Computed values

Formula, Symmetry, Case, Method, Remark, Result
InGaZnO4, P2/m, "Mn on Ga's site, Ga and Zn ordered in rows, charge +1, spin 3/2, about Cs symmetry, nucleus: O with 1 Mn at 1.85 Å, 1 Ga at 1.90 Å and 1 Zn at 2.07 Å, 1.85 Å from the atom with the most spin, mean of 2 alike", hybrid DFT (HSE06), -, p-projected spin magnetization within the atom's PAW sphere 0.014 electrons
dissociation of adsorbed SiH3 into adsorbed SiH2 and H on Mo(110), -, -, harmonic transition-state theory on optB88-vdW//rev-vdW-DF2, the same calculation in rev-vdW-DF2 missed its lab check on barriers, "log10(k_1/s⁻¹), forward step, T = 200 °C 11.9; log10(k_1/s⁻¹), forward step, T = 300 °C 12.1; log10(k_1/s⁻¹), forward step, T = 400 °C 12.2; 300 °C reverse rate constant per site at unit coverages, log10(k/s⁻¹) 8.4"
baddeleyite-type HfO2, -, "Zr_Hf, charge state 0, defect concentration 1×10²⁰ cm⁻³, T = 300 K, within the RTA", PBEsol (partly with r²SCAN force constants) + T-matrix and Boltzmann transport, the same calculation in r2SCAN missed its lab check; the host's anharmonic force constants fit less well than usual, frequency at which the cumulative κ_L reaches 50% of its total 2.3 THz; phonon MFP at 50% thermal conductivity accumulation 43 nm
C adatom on W(110), -, -, RPBE//rev-vdW-DF2, the same calculation in rev-vdW-DF2 missed its lab check, E_form using CH4 gas and H2 gas as references 1.11 eV
clean α-Al2O3(0001), -, "F atom (bonded to Al of the surface; 2.3 Å above the adsorbate-free surface's top heavy atom) of reacted WF6 (split into F4W (on Al and O) and 2 × F (on Al)), surface coverage 0.73 nm⁻²", PBEsol ΔSCF on r²SCAN+rVV10 geometries, "its lab check passed, but had no case like this; other products may be lower", binding energy E_b of the fluorine 1s level with respect to the vacuum level of the surface without adsorbates (calibrated to one measured line) 689.40 eV
"GaN(0001), with OH on three in four of the top Ga atoms and H2O on the rest", -, "reaction OH* + aniline → NHPh* + H2O, 1.05 nm² cell, gas at 10 Pa", transition-state theory on HSE06-D3(BJ)//r²SCAN+rVV10, r2SCAN+rVV10 missed its lab check on sticking probabilities; other bonds change too; the polar slab has an unscreened field; the slab has a lower form, "k_B T² d ln k/dT for the reaction from the adsorbed state at 250 °C 1.00 eV; log10 of the rate constant from the adsorbed state in s⁻¹ at 250 °C 0.4; log10 k_r (reverse reaction, k_r in s⁻¹) at 250 °C 5.4; lg of the reactive collision probability at the surface at 250 °C -10.7"
monoclinic (P21/c) ZrO2 with Al on 6.25% of the cation sites and F on 3.12% of the anion sites, -, "stress-free, one quasi-random Zr30Al2O62F2 cell", DFT (r2SCAN), not checked against measurements, shortest lattice parameter of the pseudocubic cell 5.143 Å; intermediate pseudocubic lattice constant 5.167 Å; longest cell edge in the pseudocubic setting 5.352 Å
Si-I, -, "N_i–O_i complex, charge 0, spin 1/2, about Cs symmetry, nucleus: Si with 4 Si at 2.36 to 2.43 Å, 5.63 Å from the atom with the most spin", DD-PBE0 on HSE06 geometries, this charge is never the stable one, spin-up minus spin-down electron count in the atom's Voronoi cell 0.051 electrons
"silanol-terminated SiO2 (α-cristobalite, (101) face) with 4.9 single ≡Si–OH sites per nm²", -, "surface O atom (bonded to Si, and to Hf of the adsorbate; 0.3 Å below the adsorbate-free surface's top heavy atom) beside the adsorbed product of the step O-Hf(NEtMe)3* + H → O-Hf(NEtMe)2* + HNEtMe (earlier: Hf(NEtMe)4 binds at O-H and loses NEtMe as HNEtMe), surface coverage 0.61 nm⁻²", r²SCAN on r²SCAN+rVV10 geometries, the product may have lower forms, Bader atomic charge q(O) in the electronic ground state -1.50 e; q_Bader(O) with the core hole (hole charge included) -0.86 e
Al, Fm-3m, Li on Al's site, DFT (r2SCAN), -, relaxation volume V_rel calculated with a supercell of 216 lattice sites 0.1 Å3; nearest defect atom–Al distance 2.82 Å
Al(N(CH3)2)2(Me-amd) adsorbed on Al/Ni-terminated NiAl(110), -, "Me-amd: N,N'-dimethylacetamidinate", rev-vdW-DF2, this method missed its lab check, "E_ads (negative if bound) -2.31 eV; energy of formation from Al(s), CH4(g), NH3(g) and H2(g) 4.40 eV"
wurtzite GaN co-doped with Sr (8.33% of cation sites) and Zr (8.33% of cation sites), -, "σ = 0, single SQS configuration, Ga40Sr4Zr4N48", r²SCAN+rVV10, -, CN_eff(N) 3.7; mean bond length around N 1.970 Å